Cd4ZnSe5 (R3m)
functional: derived from AMSET without the carriers' screening of phonons (r²SCAN's bands fitted to HSE06's, with spin-orbit coupling), and from the phonons' Boltzmann equation (r²SCAN+rVV10)
peak dimensionless figure of merit for electron carriers at 300 K with the calculated phonon thermal conductivity κ<sub>ph</sub>: 0.0193

AgGaTeS (Cc)
functional: derived from AMSET without the carriers' screening of phonons (r²SCAN's bands fitted to HSE06's, with spin-orbit coupling), and from the phonons' Boltzmann equation (r²SCAN+rVV10)
peak dimensionless figure of merit for electron carriers at 300 K with the calculated phonon thermal conductivity κ<sub>ph</sub>: 0.119

Be4Te3Se (P-4m2)
functional: derived from AMSET without the carriers' screening of phonons (r²SCAN's bands fitted to HSE06's, with spin-orbit coupling), and from the phonons' Boltzmann equation (r²SCAN+rVV10)
peak dimensionless figure of merit for electron carriers at 300 K with the calculated phonon thermal conductivity κ<sub>ph</sub>: 0.005

hexagonal lithium peroxide (P6<sub>3</sub>/mmc)
functional: derived from AMSET without the carriers' screening of phonons (r²SCAN's bands fitted to HSE06's, with spin-orbit coupling), and from the phonons' Boltzmann equation (r²SCAN)
peak dimensionless figure of merit for electron carriers at 300 K with the calculated phonon thermal conductivity κ<sub>ph</sub>: 0.009

BiSb3Te6 (R3m)
functional: derived from AMSET without the carriers' screening of phonons (r²SCAN's bands fitted to HSE06's, with spin-orbit coupling), and from the phonons' Boltzmann equation (r²SCAN+rVV10)
peak dimensionless figure of merit for electron carriers at 300 K with the calculated phonon thermal conductivity κ<sub>ph</sub>: 0.154